ordered Si0.5Ge0.5 in #156, V_{Si}^× defect (site 3 of 4), 32 atoms per supercell
functional: MS2
computed highest occupied to lowest unoccupied eigenvalue gap: 0.000 eV

SnSiO4 in Cmmm, (010) surface, 16.3 Å film
functional: PBE
surface formation energy: 1.08 J/m^2

CsBaI3 in Pnma, (010) surface, 10.5 Å film
functional: r2SCAN
mean nearest-neighbour distance: 3.466 Å
slab thickness between the outermost nuclei: 8.997 Å
separation of the closest pair of atoms: 3.305 Å

MoNi, (110)-oriented slab, approximately 11 Å thick, {100} in cubic notation
functional: revPBE
density of states N(E) averaged over approximately EF ± 0.2 eV: 1.014 states/eV per atom

BaSi2(11-20) surface in #191, d_slab = 4.1 Å
functional: r2SCAN
computed Eg: 0.00 eV
observed: bulk BaSi2 (orthorhombic BaSi2 type, Pnma): band gap 1.3 eV (300 K, indirect)

CrCl3, free-standing 2D crystal
functional: HSE06
ionization energy: 8.23 eV

GaAlN2, (11-20) film, about 8 Å thick, with Sc for the outermost Ga
functional: PBEsol
E_vac − E_CBM: 2.08 eV

Ti3Co3Ge2Si in #143
functional: r2SCAN+SOC
density of states N(E) averaged over approximately EF ± 0.4 eV: 0.662 states/eV per atom

Sr2ZrSnO6 in I4/m, Pb substituting for Sr, 1 in 6
functional: PBEsol
lattice constant a: 5.724 Å
unit-cell edge length c: 8.265 Å
average distance from the dopant site to its 8 nearest neighbors: 2.749 Å
per-atom volume change ΔV/V0: 0.240 %

ordered Si0.5Sn0.5 in #187
functional: PET-OMAD-S (machine-learned potential)
atomic volume: 26.8 Å³ per atom

HfCoNiSi2 in I-4m2, (100) surface, 3.7 Å film
functional: PET-OMat-S (machine-learned potential)
surface formation energy: 2.06 J/m^2

Sb6SSe4Te4, free-standing 2D crystal
functional: PBEsol+D3(BJ)
remark: doubtful
ionization energy: 5.10 eV

YPtGa3 in #119, O_{i}^× defect, 25 atoms per supercell, pure elements as reference
functional: r2SCAN
ΔEf: -2.44 eV

Hf3Mo2WN6 in #143
functional: MACE-MPA-0 (machine-learned potential)
atomic volume: 11.5 Å³ per atom

ordered Mo0.75W0.25S2, free-standing 2D crystal
functional: optB86b-vdW
remark: doubtful: it includes the strain energy of another functional's geometry
ΔHf: -0.97 eV per atom

MnZnAl4Te8 in #1, Al_{i}^× defect, 28 atoms per supercell, pure elements as reference
functional: PBEsol
ΔEf: 1.55 eV